DFT results

cadmium-doped wurtzite ZnS (41.7% of cation sites), zero pressure, one Zn28Cd20S48 SQS
functional: DFT (LDA)
remark: not checked against measurements
a-axis lattice constant: 3.874 Å
lattice constant c: 6.350 Å